{"formula": "Co6Fe", "sg": "R-3", "xc": "a learned potential, quasi-harmonic to first order, on a structure that the potential relaxed and DFT didn't", "thermal expansion along c at 300 K by a learned potential [10⁻⁶/K]": 12.1}
{"formula": "Cd2Na", "sg": "P6/mmm", "case": "(10-11)-oriented surface", "xc": "DFT (PBEsol)", "work function [eV]": 3.30}